| crystal | symmetry | system | functional | conductivity mass with 10¹⁹ electrons per cm³ at 900 K [mₑ] | complexity factor with 10¹⁹ electrons per cm³ at 900 K | peak power factor with electrons at 900 K for 10 fs along the best axis [μW/(cm K²)] | conductivity mass with 10¹⁹ holes per cm³ at 900 K [mₑ] | complexity factor with 10¹⁹ holes per cm³ at 900 K | peak power factor with holes at 900 K for 10 fs along the best axis [μW/(cm K²)] |
|---|---|---|---|---|---|---|---|---|---|
| Cu₃VO₄ | I-42m | temperature: 900, doping: 19 | r²SCAN | 0.70 | 0.9 | 18.4 | 5.84 | 0.90 | 30.5 |